When the etch step (*Ge)(*GeH)(*Si)SiH + HF(g) + HF(g) → (*Ge)(*GeH)(*Si)SiF + HF(g) + H2(g) (HF replacing H, with a second HF as the proton's relay) on 2×1-reconstructed Si0.5Ge0.5(100) surface, one H per dimer atom (initial Si site coordination: 1 H at 1.49 Å + 1 Si at 2.36 Å + 2 Ge at 2.40/2.45 Å, A_cell = 1.22 nm²) is calculated with r2SCAN+rVV10 (remark: one random arrangement of the alloy), the new silicon–fluorine bond length in the product is 1.61 Å.

We ran r2SCAN+rVV10 on the etch step (*O)3Si(OH) + HF(g) + HF(g) → (*O)3SiF + HF(g) + H2O(g) (HF replacing OH, with a second HF as the proton's relay) on α-cristobalite SiO2(101) with 4.9 single silanols per nm² (1.63 nm² cell) and found that its new silicon–fluorine bond length in the product is 1.57 Å.

When the etch step (*Si)2(*SiH)SiF + HF(g) → (*Si)2SiF2 + *SiH2 (HF breaking the Si-Si dimer bond; doped with As; As in place of a subsurface Si, two bonds from the site) on Si(100)-(2×1), with one H on each dimer atom (1.18 nm² cell) is calculated with r2SCAN+rVV10 (remark: a state is metallic, and so sensitive to the k-mesh; for very heavy doping, and the dopant's effect is uncertain by about 0.1 eV), the interatomic distance between the newly bonded Si and F atoms in the product is 1.60 Å and the interatomic distance between the newly bonded Si and H atoms in the product is 1.48 Å.

We ran r2SCAN+rVV10 on the etch step (*N)2(*NH)Si(NH2) + HF(g) + HF(g) → (*N)(*NH)SiF(NH2) + *NH + HF(g) (HF breaking the Si-N back bond (to *N), with a second HF as the proton's relay) on amorphous Si3N4 with NH2 and NH surface densities of 4.3 and 4.3 nm⁻² (Si site with initial Si-N bond lengths of 1.71, 1.71, 1.81 and 1.85 Å, cleavage of the 1.81 Å bond, 1.16 nm² surface cell) (remark: its edge-sharing tetrahedra may be unusually reactive; one patch of a glass that a learned potential made; one site of one small amorphous model; the surface is metastable, as it has a lower form) and found that its interatomic distance between the newly bonded Si and F atoms in the product is 1.69 Å and its interatomic distance between the newly bonded N and H atoms in the product is 1.02 Å.